According to r²SCAN ΔSCF on r²SCAN+rVV10 geometries, a Cl atom (bonded to Mo; one of 2 alike) of intact adsorbed MoOCl4 on Ru(0001), with a quarter layer of O in hcp hollows (2×2) (coverage 0.99 per nm²) (remark: not checked against measurements; at best metastable, as a reacted form is lower) has a core-level Cl 2p3/2 binding-energy shift (relative to Cl bonded to Mo in gaseous MoOCl4, after adding the adsorbate-free surface's work function) of -3.08 eV, an initial-state part of the Cl 2p3/2 shift (relative to Cl bonded to Mo in gaseous MoOCl4, after adding the adsorbate-free surface's work function) of -1.11 eV and a final-state (screening) part of the Cl 2p3/2 shift (relative to Cl bonded to Mo in gaseous MoOCl4, after adding the adsorbate-free surface's work function) of -1.97 eV.

At the r²SCAN ΔSCF on r²SCAN+rVV10 geometries level, a Cl atom (in Cl3Hf; bonded to Hf, and to Al of the surface; Cl-Hf 2.60 Å, Cl-surface Al 2.24 Å) of the adsorbed product of the step HfCl4 → HfCl3* + Cl* on bare α-Al2O3 (0001) substrate (at a coverage of 0.73/nm²) (remark: not checked against measurements; the product may have lower forms) shows a core-level Cl 2p3/2 binding-energy shift (relative to Cl bonded to Hf in gaseous HfCl4) of -1.37 eV, an initial-state part of the Cl 2p3/2 shift (relative to Cl bonded to Hf in gaseous HfCl4) of -0.58 eV and a final-state (screening) part of the Cl 2p3/2 shift (relative to Cl bonded to Hf in gaseous HfCl4) of -0.79 eV.

At the r²SCAN ΔSCF on r²SCAN+rVV10 geometries level, a Cl atom (bonded to 3 Rh of the surface) of reacted SiMeCl3 (split into CH3Cl2Si (on Rh) and Cl (on Rh)) on clean Rh(111) surface (at a coverage of 1.01/nm²) (remark: not checked against measurements; other products may be lower) shows a core-level Cl 2p3/2 binding-energy shift (relative to Cl bonded to Si in gaseous SiMeCl3, after adding the adsorbate-free surface's work function) of -2.50 eV, an initial-state part of the Cl 2p3/2 shift (relative to Cl bonded to Si in gaseous SiMeCl3, after adding the adsorbate-free surface's work function) of 1.04 eV and a final-state (screening) part of the Cl 2p3/2 shift (relative to Cl bonded to Si in gaseous SiMeCl3, after adding the adsorbate-free surface's work function) of -3.54 eV.

At the PBEsol ΔSCF on r²SCAN+rVV10 geometries level, a Cl atom (in Cl5W; bonded to W, and to Ir of the surface; one of 4 alike) of reacted WCl6 (split into Cl5W (on Ir) and Cl (on Ir)) on clean Ir(111) surface (at a coverage of 0.98/nm²) (remark: not checked against measurements; other products may be lower) shows a core-level Cl 2p3/2 binding-energy shift (relative to Cl bonded to W in gaseous WCl6, after adding the adsorbate-free surface's work function) of -1.66 eV.

According to RPBE ΔSCF on r²SCAN+rVV10 geometries, a Cl atom (bonded to 3 Mo of the surface; one of 2 alike) of the adsorbed product of the step SiH2Cl* → SiH2* + Cl* (earlier: SiH2Cl2 dissociates at its bond to Cl) on bare Mo(110) (coverage 0.89 per nm²) (remark: not checked against measurements; the product may have lower forms) has a core-level Cl 2p3/2 binding-energy shift (relative to Cl bonded to Si in gaseous SiH2Cl2, after adding the adsorbate-free surface's work function) of -2.55 eV.

At the HSE06 ΔSCF on r²SCAN+rVV10 geometries level, a Cl atom (bonded to Si of the surface) of reacted SiCl4 (split into Cl3Si (on O) and Cl (on Si)) on dried amorphous SiO2, with strained, exposed Si and 1.4 free OH per nm² (coverage 0.69 per nm²) (remark: not checked against measurements; one small patch, and a learned potential made the glass; the surface is metastable, as it has a lower form; other products may be lower) shows a core-level Cl 2p3/2 binding-energy shift (relative to Cl bonded to Si in gaseous SiCl4) of -0.73 eV.

According to r²SCAN ΔSCF on r²SCAN+rVV10 geometries, a Cl atom (in ClMoO2; bonded to Mo) of the adsorbed product of the step MoO2Cl2 → MoO2Cl* + Cl* on bare, unpassivated (-111) surface of the monoclinic polymorph of HfO2 (at a coverage of 0.76/nm²) (remark: not checked against measurements; the product may have lower forms) has a core-level Cl 2p3/2 binding-energy shift (relative to Cl bonded to Mo in gaseous MoO2Cl2) of -1.62 eV, an initial-state part of the Cl 2p3/2 shift (relative to Cl bonded to Mo in gaseous MoO2Cl2) of -0.26 eV and a final-state (screening) part of the Cl 2p3/2 shift (relative to Cl bonded to Mo in gaseous MoO2Cl2) of -1.36 eV.

At the r²SCAN ΔSCF on r²SCAN+rVV10 geometries level, a Cl atom (bonded to Ge of the surface) of reacted SiH2Cl2 (split into ClH2Si (on Ge) and Cl (on Ge)) on clean Ge(100)-p(2×2) with buckled dimers (at a coverage of 0.78/nm²) (remark: not checked against measurements; other products may be lower) shows a core-level Cl 2p3/2 binding-energy shift (relative to Cl bonded to Si in gaseous SiH2Cl2) of -3.33 eV, an initial-state part of the Cl 2p3/2 shift (relative to Cl bonded to Si in gaseous SiH2Cl2) of -0.78 eV and a final-state (screening) part of the Cl 2p3/2 shift (relative to Cl bonded to Si in gaseous SiH2Cl2) of -2.55 eV.

At the RPBE ΔSCF on r²SCAN+rVV10 geometries level, a Cl atom (bonded to 3 W of the surface; one of 2 alike) of reacted MoOCl4 (split into Cl2Mo (on W), O (on W) and 2 × Cl (on W)) on clean W(110) surface (at a coverage of 0.88/nm²) (remark: not checked against measurements; other products may be lower) shows a core-level Cl 2p3/2 binding-energy shift (relative to Cl bonded to Mo in gaseous MoOCl4, after adding the adsorbate-free surface's work function) of -1.50 eV.

At the HSE06 ΔSCF on r²SCAN+rVV10 geometries level, a Cl atom (in Cl2Ge; bonded to Ge, and to Si of the surface; one of 2 alike) of reacted GeCl4 (split into Cl2Ge (on Si) and 2 × Cl (on Si)) on clean Si(100)-p(2×2) with buckled dimers (at a coverage of 0.85/nm²) (remark: not checked against measurements; other products may be lower) shows a core-level Cl 2p3/2 binding-energy shift (relative to Cl bonded to Ge in gaseous GeCl4) of -2.04 eV.